First-principles data

We ran r²SCAN+rVV10 on P3221 SiO2(01-11) on P42/mnm MnF2(100) and found that its work of separation is 0.595 J/m², its shortest distance across is 1.63 Å and its interface dipole is -0.554 eV.